Calculations on the (010) facet of silver nickel gallium fluoride (AgNi2GaF8) in #65 (10.1 Å film) with DFT-r2SCAN yield an electron affinity of 4.86 eV.

Calculations on the (010) facet of SbAlTe3 in #11 (8.1 Å film) with DFT-PBEsol yield an electron affinity of 4.20 eV.

With DFT-r2SCAN, we obtain for the (100) facet of potassium cadmium arsenide (KCdAs) in #129 (4.5 Å film) an electron affinity of 1.79 eV.

Calculations on the (001) facet of yttrium copper sulfide (YCuS2) in #19 (18.5 Å film) with DFT-r2SCAN yield an electron affinity of 4.26 eV.

Calculations on the (10-10) surface of Li4BaBi2 in R-3m (5.6 Å film) with HSE12 (remark: doubtful: the cells may differ in a second way, such as a distortion that only some of them made, so their differences needn't come from the stated change) yield an electron affinity of 2.31 eV.

Calculations on the (100) surface of LiCaBi in Pnma (11.5 Å film) with HSEsol (remark: doubtful: the cell's symmetry or starting geometry may have kept it from a lower structure) yield an electron affinity of 2.85 eV.

With DFT-r2SCAN, we obtain for a 2D sheet of MgB2F8 in #12 (2 layers) an electron affinity of 1.88 eV.

Calculations on the (100) facet of CdHg4SSe4 in #119 (6.4 Å film) with DFT-r2SCAN yield an electron affinity of 4.53 eV.

Calculations on a 2D sheet of tantalum tungsten molybdenum oxide (Ta2WMoO11) in #160 (2 layers) with DFT-HSE06 (remark: doubtful) yield an electron affinity of 5.90 eV.

Calculations on a 2D sheet of 2H-MoSSe (3 layers) with rev-vdW-DF2 (remark: doubtful) yield an electron affinity of 5.83 eV.

Calculations on a thin (001)-oriented layer of Cr2TeO6 (about 9 Å thick, with S for the outermost O) with DFT (LDA) yield an electron affinity of 5.48 eV.

Calculations on the (100) facet of IrSiTe in #14 (5.8 Å film) with TASK yield an electron affinity of 4.84 eV.

With r2SCAN+D4, we obtain for the (111) surface of K2Po in Fm-3m (4.8 Å film) an electron affinity of 1.38 eV.

Calculations on the (110) facet of sodium lithium zinc selenide (NaLiZnSe2) in #12 (7.6 Å film) with DFT-HSE06 yield an electron affinity of 2.73 eV.

Calculations on Se substituting for Br in a sheet of ScBr3 (16.7% Se) with DFT-HSE06 yield an electron affinity of 5.64 eV.

With N12-SX, we obtain for the (010) surface of CdZn4Se3Te2 in Imm2 (4.2 Å film) an electron affinity of 2.82 eV.

Calculations on a 2D sheet of W2S3Te in #12 (4 layers) with DFT (LDA) yield an electron affinity of 3.80 eV.

Calculations on the (001) facet of CsO4Br in #141 (18.5 Å film) with MGGAC yield an electron affinity of 2.86 eV.

With HSE06@PBE, we obtain for the (100) facet of Zn3SSeTe in #44 (8.1 Å film) an electron affinity of 3.43 eV.

With DFT-PBEsol, we obtain for Sn incorporated on the Zr sublattice (Sn_{Zr}) (next to 3 S and 3 Se) in a sheet of Zr2TiS3Se3 (1 in 6) (remark: doubtful) an electron affinity of 5.86 eV.

With r2SCAN+rVV10, we obtain for the (001) surface of HgPb2Br4 in C2/m (14.4 Å film) an electron affinity of 4.15 eV.

With DFT-PBEsol, we obtain for the (11-20) facet of Cd3HgS2Te2 in #156 (6.5 Å film) an electron affinity of 3.96 eV.

Calculations on the (10-10) facet of barium cuprate (BaCuO2) in #152 (6.5 Å film) with DFT-HSE06 yield an electron affinity of 1.91 eV.

With DFT-HSE06, we obtain for the (10-10) facet of lutetium silver telluride (LuAgTe2) in #164 (11.1 Å film) an electron affinity of 4.05 eV.